Computed values

crystal	space group	case	experiment	theory	remark	result
In2Ga3As3Sb2	R3m	-	-	MS2	doubtful: it includes the strain energy of another functional's geometry	formation enthalpy -0.14 eV atom⁻¹
ZrMoSe8	P422	-	-	SevenNet-l3i5 (machine-learned potential)	-	bulk elastic modulus 32 GPa
tetragonal VW$_{4}$Si$_{10}$	No. 139	-	-	PET-OMAD-S (machine-learned potential)	-	softest optical mode frequency at q = 0 (negative if unstable) 67.91 cm^-1
wurtzite AlN	P63mc	+0.8% uniaxial strain along [11-20]	unstrained AlN (P63mc): a = 3.11, c = 4.982 Å (fully relaxed); unstrained AlN (wurtzite, P63mc): density = 3.25 g/cm³ (300 K)	GGA-PBEsol	-	cell length a 3.114 Å; unit-cell parameter c 4.975 Å; mass per unit volume 3.241 g/cm^3; mean nearest-neighbour (NN) spacing 1.893 Å; minimum distance from N to its nearest neighbors 1.893 Å; largest N–ligand distance in the first coordination shell 1.905 Å
cubic BaTiO$_{3}$	No. 221	-	band gap = 3.41 eV (thermal gap from high-temperature equilibrium conductivity (above 600 C), conductivity minimum vs PO2)	RPBE	-	calculated bandgap energy 1.79 eV
trigonal HgAs$_{2}$O$_{6}$	No. 162	biaxial ε$_{∥}$ = +0.75%, (0001) plane	-	PET-OMat-S (machine-learned potential)	-	softest optical mode frequency at q = 0 (negative if unstable) 94.29 cm^-1
hexagonal CuBr	No. 186	at the lattice parameters of CuCl	unstrained CuBr (F-43m): band gap = 3.08 eV	HSE	-	calculated E$_{g}$ (direct) 2.412 eV
reidite (ZrSiO$_{4}$)	No. 88	biaxial ε$_{∥}$ = -0.5%, (001) plane	-	GGA-PBE	-	strain energy E$_{s}$ 0.820 meV per atom; average of the two in-plane principal stresses (tension taken as positive) -2.333 GPa